DFT results

Task: estimate the LDA on r2SCAN+rVV10 geometries result for an unsupported (100) nanosheet comprising 8 cationic layers of t-HfO₂ (P42/nmc) (surface cell repeated 2 by 1, nothing adsorbed, indexed using cell edges of 3.6, 3.6 and 5.2 Å) (remark: not checked against measurements; it may have no barrier to the lower form; only metastable).
Answer: surface energy (mean of both faces) 2.00 J m-2, relative energy ΔE referenced to monoclinic P21/c bulk 688.0 meV per cation and magnitude of the vacuum-level offset between the two faces 1.50 eV

Task: estimate the r2SCAN+rVV10 result for an unsupported (101) nanosheet comprising 8 cationic layers of t-Hf₀.₅Zr₀.₅O₂ (P42/nmc) (Miller indices referred to a 3.6 × 3.6 × 5.2 Å cell, alternating Hf and Zr planes, 4 O each replaced by 2 F per surface per 45 Å² cell) (remark: not checked against measurements; it may have no barrier to the lower form; only metastable).
Answer: surface energy (mean of both faces, relative to the crystal and free HF and H2O at 0 K) -1.00 J m-2, energy with respect to the bulk monoclinic (P21/c) phase and isolated HF and H₂O molecules at 0 K -81.1 meV per cation, relative energy (vs. this slab's lowest-energy structure found) 36 meV per cation, magnitude of the vacuum-level offset between the two faces 0.10 eV and change in ionization potential relative to the bare film (from the bulk VBM, averaged over both surfaces) 0.66 eV

Q: What does one-shot HSE06 on r2SCAN+rVV10 orbitals and geometries give for the 6-cation-layer free-standing (2̄01) slab of C2/m θ-Al₂O₃ (hkl for a 11.8 × 2.9 × 5.6 Å cell, 2×1 in-plane cell, +2 HF per face per 41 Å²) (remark: not checked against measurements)?
A: The surface energy (mean of both faces, relative to the crystal and free HF at 0 K) is -0.41 J m-2, the 0 K formation energy E_f relative to bulk corundum (R3̄c) and HF(g) is -43.3 meV per cation, the ΔE_bulk of the parent phase relative to α (corundum, R3̄c) is 45.1 meV per cation and the adsorption energy per HF relative to the bare film (negative if favorable) is -2.143 eV.

Task: estimate the r2SCAN+rVV10 result for an unsupported 6-cation-layer ZrO₂ (100) slab cleaved from the antipolar Pbca phase (10.1 x 5.3 x 5.1 Å reference cell for hkl, uncovered surfaces) (remark: not checked against measurements; it may have no barrier to the lower form; only metastable).
Answer: surface energy (mean of both faces) 2.12 J m-2, relative energy ΔE referenced to monoclinic P21/c bulk 610.7 meV per cation, relative energy (vs. this slab's lowest-energy structure found) 53 meV per cation and magnitude of the vacuum-level offset between the two faces 0.00 eV

Q: What does RPBE on rescaled PBEsol geometries give for the (7 5 -1) surface of Ir [Fm-3m] (unreconstructed, vicinal to (110)) (remark: not checked against measurements)?
A: The surface energy is 2.66 J m-2.

Task: estimate the LDA on r2SCAN+rVV10 geometries result for a free-standing (10-11) film of 6 cation layers cut from hexagonal (P-3m1) La2O3 (indexed on a 3.9 × 3.9 × 6.1 Å cell, 2×1 cell, with 3 HF taken up on each face per 55 Å² cell) (remark: not checked against measurements).
Answer: surface energy (mean of both faces, relative to the crystal and free HF at 0 K) -1.02 J m-2, energy relative to bulk hexagonal (P-3m1) phase and free HF at 0 K -290.5 meV per cation and adsorption energy per HF relative to the bare film (negative if favorable) -2.661 eV

Task: estimate the PBEsol result for the (153) surface of TiN [Fm-3m] (unreconstructed, vicinal to Ti-ended (111), lowest-energy edge termination in PBEsol at midway chemical potentials, whose least coordinated atom is Ti with 3 neighbours, with 1 more N atom per period than the crystal and its terraces would have) (remark: not checked against measurements).
Answer: surface energy (chemical potentials midway between the pure elements' limits) 2.91 J m-2

Task: estimate the r2SCAN+rVV10 on rescaled PBEsol geometries result for Co(221) surface [Fm3̄m, #225] (off-cut from (111), not reconstructed) (remark: not checked against measurements).
Answer: surface energy 2.98 J m-2
Measurements on Co (Fm-3m) find a mean surface energy of 1.95 J/m² (solid-vapour, near melting point).

Q: What does PBEsol on r2SCAN+rVV10 geometries give for a free-standing rutile (P42/mnm) TiO₂(100) slab with 6 cation layers (2×2 (54 Å²), 1×[O ⟶ 2 Cl] on each face) (remark: not checked against measurements)?
A: The surface energy (mean of both faces, relative to the crystal and free HCl and H2O at 0 K) is 0.62 J m-2, the oxygen-to-chlorine substitution energy of the bare film per O replaced by 2 Cl (reactant HCl, byproduct H₂O, negative if favorable) is -0.658 eV and the magnitude of the vacuum-level offset between the two faces is 0.02 eV.